DFT results

Within PBEsol, the band of the O-H stretch of hydrogen-bonded OH bonded to Hf and Si (one mode per cell) at the reacting site before the step O-HfCl3* + Me2NNH2 → O-HfCl2(NHNMe2)* + HCl (earlier: HfCl4 binds at O-H and loses Cl as HCl) on α-cristobalite SiO2(101) with 4.9 single silanols per nm² (1.6 nm² cell) (remark: such values missed their lab check in r2SCAN+rVV10) is found to have a vibrational frequency in the harmonic approximation of 3267 cm^-1.